CaAl4 in I4/mmm, off-stoichiometric, +0.2 at.% Ca by r2SCAN + dilute-defect thermodynamics (remark: this method missed its lab check on diffusion in compounds; a lower path may exist) -> c-axis effective activation energy for diffusion mediated by Ca interstitials at 300 °C, E_f + E_m 3.86 eV